At the HSE06 level, alpha-magnesium antimonide shows a calculated smallest direct gap of 1.731 eV. At the HSE06+D3(BJ) level, rhombohedral CdAsSe3 [R-3, No. 148] (constrained to the CdPSe3 lattice) shows a calculated smallest direct gap of 2.051 eV. According to r2SCAN+D3(BJ), cubic RbCs2Bi [Fm-3m, No. 225] has a calculated smallest direct gap of 1.052 eV. At the RS-DDH level, Al4InP3Se3 [Pmm2] (on the lattice of Al4GaP3Se3) shows a calculated smallest direct gap of 2.161 eV. According to HSE06, rhombohedral MgSc2GeO6 [R3, No. 146] (constrained to the MgSc2SnO6 lattice) has a calculated smallest direct gap of 5.538 eV. According to DD-RSH-CAM+SOC, LaAgOSe [P4/nmm] (+2% uniaxial strain along [001]) has a calculated smallest direct gap of 2.444 eV. At the PBEsol level, tetragonal Sr4SbTe2Cl [I4/mmm, No. 139] shows a calculated smallest direct gap of 0.969 eV. At the HISS level, rhombohedral ordered In0.75Ga0.25Se [R3m, No. 160] (-1.5% biaxial strain parallel to (0001)) shows a calculated smallest direct gap of 1.788 eV. According to LDA, SrAl2S4 [I422] (-0.8% biaxial strain in the (110) plane) has a calculated smallest direct gap of 3.618 eV. At the HSE06 level, rhombohedral Zn3S2Se [R3m, No. 160] (ε_biax = +4.5% in the (0001) plane, all other strains zero) shows a calculated smallest direct gap of 2.500 eV. According to TASK, cubic Cs2LiAlCl6 [Fm-3m, No. 225] has a calculated smallest direct gap of 6.439 eV. According to RS-DDH, SrPbCdO2ICl [Cm] has a calculated smallest direct gap of 4.588 eV.